DFT results

a stack of orthorhombic Hf0.5Zr0.5O2 between W(001) electrodes (interface (1)) was studied in r²SCAN (remark: one small model of the interface; the same calculation in HSE06 failed its lab check on electron barriers), where its hole barrier Φ<sub>h</sub> (E<sub>F</sub> to oxide VBM) equals 3.69 eV.
A Zn atom (bonded to 4 O; to 5 O without the defect; 3.48 Å from the defect) at an O vacancy (charge +2; the missing O was bonded to 1 In and 2 Zn; nearest metals In at 2.1 Å, Zn at 2.3 Å, Zn at 3.0 Å, Ga at 3.3 Å and Zn at 3.4 Å) in amorphous indium gallium zinc oxide with an atomic ratio of In:Ga:Zn = 1:3:6 was studied in HSE06 on r2SCAN geometries (remark: such values missed their lab check; a learned potential made the glass), where its zinc-67 quadrupolar coupling C_Q equals 16.1 MHz.
A Ga atom (bonded to 4 O; 2.37 Å from the defect) at interstitial H (charge +1; as a hydroxyl; nearest metals Ga at 2.4 Å, Ga at 2.6 Å, In at 2.7 Å, In at 2.8 Å and In at 2.8 Å) in amorphous InGaZnO4 was studied in LAK on r2SCAN geometries (remark: such values missed their lab check; a learned potential made the glass), where its NQCC C_Q for Ga-71 equals -30.3 MHz.
P_Pd in the outermost atomic layer of Pd(111) was studied in rev-vdW-DF2, where its vertical offset of P above the highest atoms of the clean substrate equals -0.42 Å, its Δr(P) relative to the lattice site equals 0.54 Å, its shortest d(P–Pd) equals 2.33 Å, its Bader charge of the phosphorus atom equals 0.18 e and its Δr<sub>max</sub> (host atoms) equals 0.25 Å.
Within LAK on r2SCAN geometries, an In atom (bonded to 5 O and 1 H; to 6 O without the defect; 2.20 Å from the defect) at an O vacancy holding one H (charge +1; as H on metal; the missing O was bonded to 3 In and 1 Zn; nearest metals Zn at 2.0 Å, In at 2.2 Å, In at 2.2 Å, In at 2.7 Å and Zn at 3.3 Å) in a-InZnO (In:Zn = 1:1) (remark: such values missed their lab check, which had only other elements; a learned potential made the glass) is found to have a ¹¹⁵In quadrupolar coupling constant C_Q of -177 MHz.
An O atom (bonded to 3 Ga at 1.84 to 2.05 Å) in amorphous Ga-Zn oxide (Ga:Zn = 5:1) (defect-free, quenched sample 1) was studied in LAK on r2SCAN geometries (remark: such values missed their lab check; a learned potential made the glass), where its electric quadrupole coupling constant C_Q of the O-17 nucleus equals 6.31 MHz.
the surface reaction RhCl(PF<sub>3</sub>)(ads) → RhCl(ads) + PF<sub>3</sub>(ads) on CO-covered Rh(111) (4.0 CO per nm²) (slab cell with a surface area of 1.01 nm²) was studied in rev-vdW-DF2, where its breaking Rh-P bond distance at the TS equals 3.14 Å, its imaginary frequency of the transition state (magnitude, rigid slab) equals 42 cm^-1, its net Bader charge on the adsorbate in the activated complex equals -0.06 e and its zero-point energy contribution to the forward activation barrier equals -0.01 eV.
Within rev-vdW-DF2, the reaction CH2CCHC(CH2)O* → CH2CCHCCH2* + O* on Ni/Si-terminated NiSi(010) (axes b < a < c) (remark: not checked against measurements) is found to have a reaction energy relative to isolated adsorbed species, without coadsorbate interactions of -0.92 eV.
Within HISS + transition-state theory with a kT/h prefactor, a Ga dangling bond (backed by three N) near the interface of SiO2 on the polar faces of GaN (0.7 Å into the GaN from interface 1, the Ga face, (0001), of GaN against SiO2, total charge 0, reaction: Ga• + NH3 → Ga-NH2 + H) (remark: one path at one site in one model; the dangling bond's spin starts on another atom; the released atom ends up bonded, not free; not checked against measurements) is found to have a log₁₀ of the forward reaction rate (s⁻¹) including zero-point energy at 125 °C of -2.3 and a log₁₀ of the forward reaction rate (s⁻¹) including zero-point energy at 400 °C of 4.1.
the gas-phase reaction B(nBu)Cl2 → BCl2 + nBu was studied in a collision-limit estimate on CCSD(T)//PBE0-D3(BJ) (remark: not checked against measurements), where its log10 of the upper limit to the high-pressure-limit rate constant (s⁻¹) at 200 °C equals -27.4, its log10 of the upper limit to the high-pressure-limit rate constant (s⁻¹) at 300 °C equals -19.1 and its log10 of the upper limit to the high-pressure-limit rate constant (s⁻¹) at 400 °C equals -13.3.
the wet-etch step in which HF in water breaks the Si-O bond of the SiO<sub>2</sub> cluster model Si(OH)<sub>3</sub>-OSiH<sub>3</sub> (6 extra explicit H2O, [etchant] = 1 M, associative pathway) was studied in PBE0-D3(BJ)/SMD//B3LYP-D4 (remark: this method missed its lab check; the change with temperature is unreliable), where its per-bond log10 TST rate (rate in s⁻¹) for 1 M etchant at T = 80 °C equals 2.2.
N atom transfer from adsorbed CH<sub>3</sub>C(CH)N to the Si-terminated Mo<sub>3</sub>Si(110) surface, leaving CH<sub>3</sub>CCH* was studied in optB88-vdW//rev-vdW-DF2 (remark: not checked against measurements), where its reaction energy relative to isolated adsorbed species, without coadsorbate interactions equals 0.77 eV.
A C atom (in C6H18N3Ti; bonded to 3 H and N; C-N 1.46 Å; one of 5 alike) of the adsorbed product of the step Ti(NMe2)4 → Ti(NMe2)3* + NMe2* on pristine Ru(0001) (0.99 nm⁻² coverage) was studied in PBEsol ΔSCF on r2SCAN+rVV10 geometries (remark: its lab check passed, but had no case like this; the product may have lower forms), where its BE(C 1s) relative to the Fermi edge with single-line experimental calibration equals 285.31 eV.
the gas-phase dissociative electron attachment e⁻ + SiMe(CF3) → SiMe⁻ + CF3 was studied in r2SCAN-D4//ωB97X-D3(BJ) (remark: not checked against measurements), where its reaction threshold energy from thermochemistry at 0 K equals 1.88 eV.
Zn on In's site next to interstitial H in bixbyite In2O3 (Ia-3) (charge +1, spin 1/2, on the In site with 6 O at a mean 2.19 Å, about C1 symmetry, nucleus: In with 6 O at 2.14 to 2.21 Å, 2.16 Å from the atom with the most spin) was studied in PBEsol on HSE06 geometries, where its e²Qq/h of ¹¹⁵In equals -82.0 MHz and its N↑ − N↓ in the atom's Voronoi cell equals -0.007 electrons.
Hf at the Σ5 (310)/[001] symmetric tilt GB in body-centred cubic Mo (area per solute atom of 0.78 nm²) was studied in GGA-PBEsol (remark: only its sign in r2SCAN was checked against measurements), where its Rice-Wang change in cleavage work per impurity atom (negative when embrittling), impurity at its minimum-energy site on either cleaved surface equals -0.61 eV.